GGA-PBEsol predicts that TiHfCN [R-3m] (+1% uniaxial strain along [11-20]) has a volume per atom of 10.8 Å^3/atom.

LDA predicts that a free-standing 2D crystal of TiPt₂S₂Se₄ (uniaxially strained by +2% along a shortest lattice vector) has a calculated band-gap energy of 0.68 eV.

LDA predicts that Ba₂ZrTiO₆ [Fm3̄m] ([001] axis strained uniaxially by +3%) (remark: doubtful) has a hole conductivity effective mass (directional harmonic mean) of 1.198 mₑ.

GGA-PBE predicts that SbBP₂ [P3m1] has a N(E) within ~0.2 eV of E_F of 0.345 states/eV per atom and an average v_F of 4.308 10⁵ m/s.

GGA-PBEsol predicts that a free-standing 2D crystal of Zr₃SSe₃Te₂ has a N(E) within ~0.2 eV of E_F of 0.238 states/eV per atom.

LDA predicts that Ba2OsCdC6 [Fm-3m] has a N(E) within ~0.2 eV of E_F of 0.568 states/eV per atom.

HSE06@PBE gives Na₄RuIrO₆ [C2] (ε = +1.5% along [100], all other strain components zero) a calculated band-gap energy of 0.91 eV.

AM05 gives Fe2CO [R-3m] a magnetization M of 0.97 Bohr magnetons per atom.